Within DFT-r2SCAN, the Mg-O pair (Mg on Cu's site and interstitial O) in Cu (Fm-3m) (108-site supercell, 1.90 Å apart, sharing 4 host neighbours, O beside 5 Cu) is found to have a shortest oxygen-copper distance of 1.98 Å.